[transition-state theory on r²SCAN+rVV10] non-crystalline La2O3, reaction La-O + H2 → La-H + H-O of one molecule with one La-O bond, representative scissile bond of 2.41 Å, attacked La center 7-fold coordinated by O, departing O 3-fold by La, angled 104° and 122° from that bond (remark: not checked against measurements; a learned potential made the glass; other bonds change too; the attacked bond doesn't fully break; the product is barely a minimum; no tunnelling or back reaction): log10 of the attempt frequency in s⁻¹ at 25 °C, including the zero-point energy factor = 14.2, log10 of the attempt frequency in s⁻¹ at 400 °C, including the zero-point energy factor = 13.4, log10 of the attempt frequency in s⁻¹ at 900 °C, including the zero-point energy factor = 13.2
[transition-state theory on r²SCAN+rVV10] amorphous Ga2O3, reaction Ga-O + H2 → Ga-H + H-O of one molecule with one Ga-O bond, at one 1.84 Å bond picked as typical, with the attacked Ga bonded to 5 O, and the leaving O to 3 Ga at angles of 99° and 129° to the bond (remark: not checked against measurements; a learned potential made the glass; other bonds change too; reducing the cations instead may be far more favourable; the attacked bond doesn't fully break; no tunnelling or back reaction): log10 of the attempt frequency in s⁻¹ at 25 °C, including the zero-point energy factor = 12.0, log10 of the attempt frequency in s⁻¹ at 400 °C, including the zero-point energy factor = 11.9, log10 of the attempt frequency in s⁻¹ at 900 °C, including the zero-point energy factor = 11.7
[transition-state theory on r²SCAN+rVV10] BPSG with an atomic ratio B:P:Si = 3:2:14 (modeled as Si28B6P4O75), reaction Si-O + H2S → Si-SH + H-O of one molecule with one Si-O bond, one bond selected for low ETS, r = 1.62 Å, CN(attacked Si) = 4 O, CN(leaving O) = 2 Si, θ(Si–O–Si) = 144° (remark: not checked against measurements; the glass is a bond-switching model; no tunnelling or back reaction): log10 of the attempt frequency in s⁻¹ at 25 °C, including the zero-point energy factor = 13.2, decadic logarithm of the rate coefficient in s⁻¹ for a molecule in the site neighbouring the bond at 400 °C = 1.5, base-10 logarithm of the per-bond reaction rate in s⁻¹ under equilibrium with the gas phase (p = 1 bar, T = 400 °C) = -3.5, log10 of the attempt frequency in s⁻¹ at 400 °C, including the zero-point energy factor = 12.5, decadic logarithm of the rate coefficient in s⁻¹ for a molecule in the site neighbouring the bond at 900 °C = 6.0, base-10 logarithm of the per-bond reaction rate in s⁻¹ under equilibrium with the gas phase (p = 1 bar, T = 900 °C) = 0.4
[transition-state theory on r²SCAN+rVV10] non-crystalline Si2N2O, reaction Si-N + H2S → Si-SH + H-N of one molecule with one Si-N bond, site picked for a low transition state and a low product: 1.87 Å bond, attacked Si coordinated by 1 O and 3 N, leaving N coordinated by 3 Si at 89°, 153° to the bond (remark: not checked against measurements; a learned potential made the glass; a higher saddle may lie on the way; no tunnelling or back reaction): log10 of the attempt frequency in s⁻¹ at 900 °C, including the zero-point energy factor = 12.5
[transition-state theory on r²SCAN+rVV10] non-crystalline Hf2Si2O5N2, reaction Hf-O + H2 → Hf-H + H-O of one molecule with one Hf-O bond, attack on Hf (linked to 5 O, 2 N) with O leaving (linked to 1 Si, 2 Hf, at 87° and 108° to the breaking bond), for one representative linkage of 2.33 Å (remark: not checked against measurements; a learned potential made the glass; includes the molecule's move from another atom, where it may react more easily; the attacked bond doesn't fully break; no tunnelling or back reaction): log10 of the attempt frequency in s⁻¹ at 25 °C, including the zero-point energy factor = 13.8, log10 of the attempt frequency in s⁻¹ at 400 °C, including the zero-point energy factor = 13.2, log10 of the attempt frequency in s⁻¹ at 900 °C, including the zero-point energy factor = 13.0
[transition-state theory on r²SCAN+rVV10] amorphous TeO2, reaction Te-O + H2O → Te-OH + H-O of one molecule with one Te-O bond, at one 2.02 Å bond picked as typical, with the attacked Te bonded to 4 O, and the leaving O to 2 Te at an angle of 119° to the bond (remark: not checked against measurements; a learned potential made the glass; the attacked bond doesn't fully break; no tunnelling or back reaction): log10 of the attempt frequency in s⁻¹ at 25 °C, including the zero-point energy factor = 14.7, decadic logarithm of the rate coefficient in s⁻¹ for a molecule in the site neighbouring the bond at 400 °C = 7.6, base-10 logarithm of the per-bond reaction rate in s⁻¹ under equilibrium with the gas phase (p = 1 bar, T = 400 °C) = -1.5, log10 of the attempt frequency in s⁻¹ at 400 °C, including the zero-point energy factor = 13.9, decadic logarithm of the rate coefficient in s⁻¹ for a molecule in the site neighbouring the bond at 900 °C = 10.0, base-10 logarithm of the per-bond reaction rate in s⁻¹ under equilibrium with the gas phase (p = 1 bar, T = 900 °C) = 1.2
[transition-state theory on r²SCAN+rVV10] amorphous SiOCN with 11% H (modelled as Si40O40N18C10H14), reaction Si-N + H2S → Si-SH + H-N of one molecule with one Si-N bond, at one 1.72 Å bond picked for a low transition state, with the attacked Si bonded to 1 O and 3 N, and the leaving N to 1 H and 2 Si at angles of 116° and 116° to the bond (remark: not checked against measurements; the glass is a bond-switching model; the attacked bond doesn't fully break; no tunnelling or back reaction): log10 of the attempt frequency in s⁻¹ at 900 °C, including the zero-point energy factor = 10.9
[transition-state theory on r²SCAN+rVV10] densified a-SiO2, reaction Si-O + H2 → Si-H + H-O of one molecule with one Si-O bond, one typical bond, r = 1.63 Å, θ(Si–O–Si) = 131°, nearest neighbors of attacked Si: 4 O, of leaving O: 2 Si (remark: not checked against measurements; the glass is a bond-switching model; a higher saddle may lie on the way; no tunnelling or back reaction): log10 of the attempt frequency in s⁻¹ at 25 °C, including the zero-point energy factor = 12.0, decadic logarithm of the rate coefficient in s⁻¹ for a molecule in the site neighbouring the bond at 400 °C = -8.1, base-10 logarithm of the per-bond reaction rate in s⁻¹ under equilibrium with the gas phase (p = 1 bar, T = 400 °C) = -13.9, log10 of the attempt frequency in s⁻¹ at 400 °C, including the zero-point energy factor = 12.0, decadic logarithm of the rate coefficient in s⁻¹ for a molecule in the site neighbouring the bond at 900 °C = 0.3, base-10 logarithm of the per-bond reaction rate in s⁻¹ under equilibrium with the gas phase (p = 1 bar, T = 900 °C) = -5.2
[transition-state theory on r²SCAN+rVV10] amorphous GeO2, reaction Ge-O + HCl → Ge-Cl + H-O of one molecule with one Ge-O bond, at one 1.75 Å bond picked for a low transition state, with the attacked Ge bonded to 4 O, and the leaving O to 2 Ge at an angle of 119° to the bond (remark: not checked against measurements; a learned potential made the glass; other bonds change too; the highest of 3 saddles; rough, as the saddle's unstable mode wasn't resolved; a higher saddle may lie on the way; no tunnelling or back reaction): log10 of the attempt frequency in s⁻¹ at 25 °C, including the zero-point energy factor = 11.7, decadic logarithm of the rate coefficient in s⁻¹ for a molecule in the site neighbouring the bond at 400 °C = 8.4, base-10 logarithm of the per-bond reaction rate in s⁻¹ under equilibrium with the gas phase (p = 1 bar, T = 400 °C) = 5.3, log10 of the attempt frequency in s⁻¹ at 400 °C, including the zero-point energy factor = 11.4, decadic logarithm of the rate coefficient in s⁻¹ for a molecule in the site neighbouring the bond at 900 °C = 9.6, base-10 logarithm of the per-bond reaction rate in s⁻¹ under equilibrium with the gas phase (p = 1 bar, T = 900 °C) = 5.3
[transition-state theory on r²SCAN+rVV10] SiOₓ (amorphous, x = 1.75, cell formula Si40O70), reaction Si-O + HCl → Si-Cl + H-O of one molecule with one Si-O bond, one typical bond, r = 1.62 Å, θ(Si–O–Si) = 127°, nearest neighbors of attacked Si: 4 O, of leaving O: 2 Si (remark: not checked against measurements; the glass is a bond-switching model; rough, as the saddle's unstable mode wasn't resolved; no tunnelling or back reaction): log10 of the attempt frequency in s⁻¹ at 25 °C, including the zero-point energy factor = 10.8, decadic logarithm of the rate coefficient in s⁻¹ for a molecule in the site neighbouring the bond at 400 °C = -2.8, base-10 logarithm of the per-bond reaction rate in s⁻¹ under equilibrium with the gas phase (p = 1 bar, T = 400 °C) = -7.7, log10 of the attempt frequency in s⁻¹ at 400 °C, including the zero-point energy factor = 11.0, decadic logarithm of the rate coefficient in s⁻¹ for a molecule in the site neighbouring the bond at 900 °C = 3.1, base-10 logarithm of the per-bond reaction rate in s⁻¹ under equilibrium with the gas phase (p = 1 bar, T = 900 °C) = -2.2
[transition-state theory on r²SCAN+rVV10] non-crystalline GeS2, reaction Ge-S + HBr → Ge-Br + H-S of one molecule with one Ge-S bond, one typical bond, r = 2.21 Å, θ(Ge–S–Ge) = 98°, nearest neighbors of attacked Ge: 4 S, of leaving S: 2 Ge (remark: not checked against measurements; a learned potential made the glass; leaves out any barrier to the bond's final parting; no tunnelling or back reaction): log10 of the attempt frequency in s⁻¹ at 900 °C, including the zero-point energy factor = 12.8
[transition-state theory on r²SCAN+rVV10] OSG network (SiCOH) of composition Si30C10O55H30 with a third as many CH3 groups as silicon atoms, reaction Si-O + CH3OH → Si-OCH3 + H-O of one molecule with one Si-O bond, attack on Si bonded to 3 O and 1 C, cleaving one typical 1.64 Å bond to O that bridges 2 Si at 132° (remark: not checked against measurements; the glass is a bond-switching model; no tunnelling or back reaction): log10 of the attempt frequency in s⁻¹ at 900 °C, including the zero-point energy factor = 11.8